Simulation summary

Task: estimate the r²SCAN result for LuS2 (C2/m) (remark: without LO-TO splitting).
Answer: top zone-centre optical mode 525 cm⁻¹

Task: estimate the GGA-PBEsol result for TaIrSi (F-43m) (-0.75% biaxial strain in the (001) plane) (remark: without LO-TO splitting).
Answer: top zone-centre optical mode 296 cm⁻¹